Crystal, Space group, experimental value, Theory, Remark, Result
SnInSc4C2, No. 187, -, SevenNet-l3i5 (machine-learned potential), -, shear modulus (Hill average) 48.05 GPa; Young's modulus (Hill average) 121.8 GPa; elastic constant C11 158.4 GPa; elastic constant C12 61.88 GPa; elastic constant C13 55.30 GPa; elastic constant C33 130.6 GPa
Sc2SSe2, Immm, -, PET-OMAD-S (machine-learned potential), -, shear modulus (Hill average) 34.90 GPa; Young's modulus (Hill average) 85.67 GPa; Poisson's ratio (Hill average) 0.227; longitudinal speed of sound in a polycrystal 4.860 km/s; transverse speed of sound in a polycrystal 2.888 km/s; elastic Debye temperature 338.7 K
ZnNiBa2As2, No. 187, -, PET-OMat-S (machine-learned potential), -, shear modulus (Hill average) 27.23 GPa; Young's modulus (Hill average) 67.45 GPa; elastic constant C11 86.87 GPa; elastic constant C12 30.30 GPa; elastic constant C13 21.14 GPa; elastic constant C33 71.69 GPa
SrSnF6, R-3, -, DFT-PBEsol, -, shear modulus (Hill average) 9.26 GPa; Young's modulus (Hill average) 18.09 GPa; elastic constant C11 17.97 GPa; elastic constant C12 -8.41 GPa; elastic constant C13 4.87 GPa
CuScMgP2, No. 156, -, PET-MAD-S 1.6 (machine-learned potential), -, shear modulus (Hill average) 45.40 GPa; Young's modulus (Hill average) 111.3 GPa; elastic constant C11 165.8 GPa; elastic constant C12 54.27 GPa; elastic constant C13 37.58 GPa; elastic constant C33 73.58 GPa
AlIn5Sb4As2, No. 156, -, DFT-PBEsol, -, shear modulus (Hill average) 21.29 GPa; Young's modulus (Hill average) 55.49 GPa; elastic constant C11 76.14 GPa; elastic constant C12 36.18 GPa; elastic constant C13 26.03 GPa; elastic constant C33 94.34 GPa
Al3Ca2Ge, No. 187, -, SevenNet-0 (machine-learned potential), doubtful: it relaxed to a cell whose proportions differ from the given one's by over 8%, shear modulus (Hill average) 15.00 GPa; Young's modulus (Hill average) 39.74 GPa; elastic constant C11 83.10 GPa; elastic constant C12 43.63 GPa; elastic constant C13 32.12 GPa; elastic constant C33 30.06 GPa
NbTaCaO6, No. 8, -, DFT-PBEsol, -, shear modulus (Hill average) 51.68 GPa; Young's modulus (Hill average) 132.7 GPa; Poisson's ratio (Hill average) 0.283; longitudinal speed of sound in a polycrystal 5.554 km/s; transverse speed of sound in a polycrystal 3.054 km/s
CuSnGe, No. 216, -, DFT-PBEsol, -, shear modulus (Hill average) 6.22 GPa; Young's modulus (Hill average) 18.20 GPa; elastic constant C11 119.0 GPa; elastic constant C12 65.83 GPa; elastic constant C44 0.80 GPa; Drude plasma energy (mean over directions) 8.862 eV
post-perovskite MgGeO3, -, "MgGeO3 (ilmenite structure, R-3): longitudinal speed of sound = 7.97 km/s (polycrystal), transverse speed of sound = 4.21 km/s (polycrystal)", DFT-PBEsol, -, shear modulus (Hill average) 70.40 GPa; Young's modulus (Hill average) 186.6 GPa; Poisson's ratio (Hill average) 0.325; longitudinal speed of sound in a polycrystal 7.195 km/s; transverse speed of sound in a polycrystal 3.661 km/s
WMgF6, No. 225, -, DFT-PBEsol, -, shear modulus (Hill average) 32.79 GPa; Young's modulus (Hill average) 86.70 GPa; elastic constant C11 200.0 GPa; elastic constant C12 21.75 GPa; elastic constant C44 14.20 GPa; Poisson's ratio (Hill average) 0.322
Sr2Ca2SiGeO8, C2, -, DFT-PBEsol, -, shear modulus (Hill average) 36.57 GPa; Young's modulus (Hill average) 97.04 GPa; highest zone-centre vibration of the computed cell 873.5 cm⁻¹; energy of mixing from Sr4SiGeO8 and Ca4SiGeO8 in the F222 structure -0.872 meV/atom; Poisson's ratio (Hill average) 0.327; longitudinal speed of sound in a polycrystal 5.940 km/s
InNa2SbBr6, No. 146, -, MACE-MPA-0 (machine-learned potential), -, shear modulus (Hill average) 4.96 GPa; Young's modulus (Hill average) 13.44 GPa; elastic constant C11 21.68 GPa; elastic constant C12 12.81 GPa; elastic constant C13 12.43 GPa; elastic constant C33 20.36 GPa
Al3Ni4Ge, No. 229, -, PET-OMat-S (machine-learned potential), -, shear modulus (Hill average) 57.84 GPa; Young's modulus (Hill average) 154.5 GPa; highest zone-centre vibration of the computed cell 340.6 cm⁻¹; energy of mixing from NiAl and NiGe in the Pm-3m structure -5.815 meV/atom; Poisson's ratio (Hill average) 0.336; longitudinal speed of sound in a polycrystal 5.924 km/s
GaSc6YN8, No. 65, -, PET-MAD-S 1.6 (machine-learned potential), -, shear modulus (Hill average) 138.8 GPa; Young's modulus (Hill average) 334.4 GPa; Poisson's ratio (Hill average) 0.205; longitudinal speed of sound in a polycrystal 8.761 km/s; transverse speed of sound in a polycrystal 5.339 km/s; elastic Debye temperature 777.4 K
SbCrF6, R-3, -, PET-OMat-S (machine-learned potential), doubtful: it relaxed to a cell whose proportions differ from the given one's by over 8%, shear modulus (Hill average) 18.76 GPa; Young's modulus (Hill average) 38.91 GPa; elastic constant C11 39.87 GPa; elastic constant C12 -14.32 GPa; elastic constant C13 10.59 GPa; elastic constant C33 44.77 GPa